Calculated properties

DFT-r2SCAN run on Zn₄Cu₃ (I4/mmm, #139), uniaxial ε_[110] = +3%, ε⊥ = 0 finished: average distance from each atom to its closest neighbor = 2.514 angstrom, shortest Cu–neighbor distance in the first coordination shell = 2.499 angstrom, longest Cu–neighbour distance in the first coordination sphere = 3.021 angstrom
DFT-r2SCAN run on Hf2ZrVMn2Si4 (Cm), +2.4% uniaxial strain along [010], other dimensions held finished: average distance from each atom to its closest neighbor = 2.449 angstrom, shortest Mn–neighbor distance in the first coordination shell = 2.243 angstrom, longest Mn–neighbour distance in the first coordination sphere = 2.398 angstrom
DFT-PBEsol run on YFe₄Cu₃O₁₂ (Im3̄, #204), moments at tetrahedral angles finished: average distance from each atom to its closest neighbor = 1.918 angstrom
DFT-r2SCAN run on CaZn (Cmcm, #63), under +2.4% shear between [100] and [010] finished: average distance from each atom to its closest neighbor = 2.844 angstrom, shortest Ca–neighbor distance in the first coordination shell = 3.088 angstrom, longest Ca–neighbour distance in the first coordination sphere = 3.294 angstrom